Calculations on an In atom (bonded to 5 O at 2.06 to 2.35 Å) in amorphous InGaZnO4 quenched at 270 K/ps (defect-free quenched configuration #4) with r2SCAN (remark: such values missed their lab check, which had only other elements; a learned potential made the glass) yield a C_Q (e²qQ/h) of ¹¹⁵In of 243 MHz and an electric field gradient asymmetry parameter of 0.51.